{"formula": "non-crystalline InGaZnO4 formed by cooling at 270 kelvin per picosecond", "case": "O atom (neighbours Ga at 1.83 Å (which has 4 O), In at 2.10 Å (5 O), In at 2.30 Å (5 O)), defect-free, melt-quenched sample 3", "xc": "HSE06 ΔSCF on r²SCAN geometries", "remark": "not checked against measurements; a learned potential made the glass", "core-level O 1s binding-energy shift (relative to its element's mean in the defect-free film) [eV]": -0.16}
{"formula": "amorphous Ga-Zn oxide (Ga:Zn = 2:1)", "case": "O atom (neighbours Ga at 1.83 Å (which has 4 O), Ga at 1.86 Å (4 O), Ga at 1.89 Å (4 O)), defect-free, quenched sample 2", "xc": "HSE06 ΔSCF on r²SCAN geometries", "remark": "not checked against measurements; a learned potential made the glass", "core-level O 1s binding-energy shift (relative to its element's mean in the defect-free film) [eV]": 0.46}